First-principles data

r2SCAN+rVV10 gives Ba3S2 in R-3m an ωp of 1.65 eV, an rms Fermi velocity ⟨v_F²⟩^(1/2) of 2.65 ×10⁵ m/s, a product of resistivity and mean free path of 49.2 ×10⁻¹⁶ Ω m², an ωp,min of 0.91 eV, a maximum plasma frequency of 1.91 eV and a resistivity × MFP along the best axis of 36.7 ×10⁻¹⁶ Ω m².

r2SCAN+rVV10 gives BaSrNiIr in R3m an ωp of 1.77 eV, an rms Fermi velocity ⟨v_F²⟩^(1/2) of 2.13 ×10⁵ m/s, a product of resistivity and mean free path of 39.1 ×10⁻¹⁶ Ω m², an ωp,min of 1.37 eV, a maximum plasma frequency of 1.94 eV and a resistivity × MFP along the best axis of 30.8 ×10⁻¹⁶ Ω m².

r2SCAN gives La4FeZn3 in P4/mmm an ωp of 3.39 eV, an rms Fermi velocity ⟨v_F²⟩^(1/2) of 3.59 ×10⁵ m/s, a product of resistivity and mean free path of 17.4 ×10⁻¹⁶ Ω m², an ωp,min of 2.43 eV, a maximum plasma frequency of 3.78 eV and a resistivity × MFP along the best axis of 14.1 ×10⁻¹⁶ Ω m².

r2SCAN+rVV10 predicts that BaMgP in P4/nmm has an ωp of 1.72 eV, an rms Fermi velocity ⟨v_F²⟩^(1/2) of 3.38 ×10⁵ m/s, a product of resistivity and mean free path of 59.8 ×10⁻¹⁶ Ω m², an ωp,min of 1.71 eV, a maximum plasma frequency of 1.72 eV and a resistivity × MFP along the best axis of 56.6 ×10⁻¹⁶ Ω m².

r2SCAN+rVV10 gives Ba2IrGe in Cm an ωp of 2.58 eV, an rms Fermi velocity ⟨v_F²⟩^(1/2) of 3.54 ×10⁵ m/s, a product of resistivity and mean free path of 29.7 ×10⁻¹⁶ Ω m², an ωp,min of 0.74 eV, a maximum plasma frequency of 3.21 eV and a resistivity × MFP along the best axis of 20.2 ×10⁻¹⁶ Ω m².

r2SCAN predicts that MgFe2CoC in P4/mmm has an ωp of 2.31 eV, an rms Fermi velocity ⟨v_F²⟩^(1/2) of 2.70 ×10⁵ m/s and a product of resistivity and mean free path of 26.8 ×10⁻¹⁶ Ω m².

r2SCAN+rVV10 predicts that Ba6PtP2 in C2/m has an ωp of 1.08 eV, an rms Fermi velocity ⟨v_F²⟩^(1/2) of 2.71 ×10⁵ m/s, a product of resistivity and mean free path of 120 ×10⁻¹⁶ Ω m², an ωp,min of 0.75 eV, a maximum plasma frequency of 1.35 eV and a resistivity × MFP along the best axis of 74.8 ×10⁻¹⁶ Ω m².

r2SCAN predicts that Sr5Ni4Zn in C2/m has an ωp of 2.16 eV, an rms Fermi velocity ⟨v_F²⟩^(1/2) of 2.85 ×10⁵ m/s, a product of resistivity and mean free path of 32.7 ×10⁻¹⁶ Ω m², an ωp,min of 1.70 eV, a maximum plasma frequency of 2.52 eV and a resistivity × MFP along the best axis of 23.0 ×10⁻¹⁶ Ω m².

r2SCAN gives Ti2Ni2IrPtGa2 in Pm an ωp of 3.17 eV, an rms Fermi velocity ⟨v_F²⟩^(1/2) of 2.95 ×10⁵ m/s, a product of resistivity and mean free path of 15.5 ×10⁻¹⁶ Ω m², an ωp,min of 2.28 eV, a maximum plasma frequency of 3.81 eV and a resistivity × MFP along the best axis of 11.0 ×10⁻¹⁶ Ω m².

r2SCAN gives Er2Co7B3 in P6/mmm an ωp of 2.20 eV, an rms Fermi velocity ⟨v_F²⟩^(1/2) of 2.38 ×10⁵ m/s, a product of resistivity and mean free path of 28.1 ×10⁻¹⁶ Ω m², an ωp,min of 1.86 eV, a maximum plasma frequency of 2.75 eV and a resistivity × MFP along the best axis of 23.1 ×10⁻¹⁶ Ω m².

r2SCAN+rVV10 predicts that Ba4Se3 in R-3m has an ωp of 1.22 eV, an rms Fermi velocity ⟨v_F²⟩^(1/2) of 3.08 ×10⁵ m/s, a product of resistivity and mean free path of 104 ×10⁻¹⁶ Ω m², an ωp,min of 0.29 eV, a maximum plasma frequency of 1.48 eV and a resistivity × MFP along the best axis of 71.0 ×10⁻¹⁶ Ω m².

r2SCAN predicts that CrMnRuSi in I-4m2 has an ωp of 3.60 eV, an rms Fermi velocity ⟨v_F²⟩^(1/2) of 3.89 ×10⁵ m/s, a product of resistivity and mean free path of 16.1 ×10⁻¹⁶ Ω m², an ωp,min of 3.11 eV, a maximum plasma frequency of 4.43 eV and a resistivity × MFP along the best axis of 12.0 ×10⁻¹⁶ Ω m².

r2SCAN gives La3PdGe3 in Imm2 an ωp of 1.84 eV, an rms Fermi velocity ⟨v_F²⟩^(1/2) of 2.86 ×10⁵ m/s, a product of resistivity and mean free path of 43.3 ×10⁻¹⁶ Ω m², an ωp,min of 0.59 eV, a maximum plasma frequency of 2.67 eV and a resistivity × MFP along the best axis of 21.3 ×10⁻¹⁶ Ω m².

r2SCAN predicts that TiVPt2 in P4/mmm has an ωp of 4.91 eV, an rms Fermi velocity ⟨v_F²⟩^(1/2) of 4.76 ×10⁵ m/s, a product of resistivity and mean free path of 10.6 ×10⁻¹⁶ Ω m², an ωp,min of 4.58 eV, a maximum plasma frequency of 5.52 eV and a resistivity × MFP along the best axis of 9.42 ×10⁻¹⁶ Ω m².

r2SCAN predicts that Ca2InN2 in C2/m has an ωp of 0.30 eV, an rms Fermi velocity ⟨v_F²⟩^(1/2) of 1.17 ×10⁵ m/s, a product of resistivity and mean free path of 674 ×10⁻¹⁶ Ω m², an ωp,min of 0.18 eV, a maximum plasma frequency of 0.37 eV and a resistivity × MFP along the best axis of 500 ×10⁻¹⁶ Ω m².

r2SCAN+rVV10 predicts that Sr8PdCu2 in C2/m has an ωp of 1.38 eV, an rms Fermi velocity ⟨v_F²⟩^(1/2) of 1.95 ×10⁵ m/s, a product of resistivity and mean free path of 55.1 ×10⁻¹⁶ Ω m², an ωp,min of 1.23 eV, a maximum plasma frequency of 1.47 eV and a resistivity × MFP along the best axis of 50.1 ×10⁻¹⁶ Ω m².